Computed values

YAG (Y3Al5O12) [Ia-3d], Cd on Y's site by r2SCAN meta-GGA => d$_{NN}$(Cd–O) at q = 0 2.27 Å, off-centre displacement of the Cd atom at charge 0 0.06 Å